VPt2Zn (space group P4/mmm)
functional: r2SCAN
volume: 14.1 Å³/atom

Ti2Co5Be3 (space group R-3m)
functional: r2SCAN
density: 6.76 g/cm³
energy above competing phases: 37 meV/atom
cohesive energy: 4.72 eV/atom
states at Fermi level: 0.38 per eV per atom

GdRuBeB3 (space group Cmmm)
functional: r2SCAN
shear modulus: 152.9 GPa
Young's modulus: 361 GPa

Sr4Sn3VO12 (space group P21/c)
functional: r2SCAN+U
density: 6.15 g/cm³
energy above competing phases: 22 meV/atom

FeCl3 (space group R-3c)
functional: r2SCAN+U+rVV10
largest atomic moment: 4.01 μB
magnetisation: 0.00 T
lead of parallel spins over the best other order: -130 meV per magnetic atom
expt.: FeCl3 (R-3): ordered moment = 4.3 μB (for Fe, 4.2 K)

LiCaH3 (space group R-3c)
functional: r2SCAN+rVV10
density: 1.72 g/cm³
energy above competing phases: 24 meV/atom
cohesive energy: 2.76 eV/atom

AgTi2S4 (space group Fd-3m)
functional: r2SCAN
net magnetic moment: 0.13 μB/atom

FeCr3S6 (space group P31m)
functional: r2SCAN
density: 3.65 g/cm³
energy above competing phases: 48 meV/atom
cohesive energy: 4.16 eV/atom

CdTl2C6Se2 (space group P63mc)
functional: r2SCAN+rVV10
theoretical band gap: 0.00 eV

SiB2O5 (space group I-4)
functional: PBE
density: 1.07 g/cm³
energy above competing phases: 23 meV/atom
cohesive energy: 6.59 eV/atom

double perovskite Sr2TmNbO6
functional: PBE
remark: 4f moments left out
net magnetic moment: 0.00 μB/atom

EuPt3Cu2 (space group P6/mmm)
functional: r2SCAN
density: 13.95 g/cm³
energy above competing phases: -7 meV/atom
cohesive energy: 5.13 eV/atom
states at Fermi level: 0.78 per eV per atom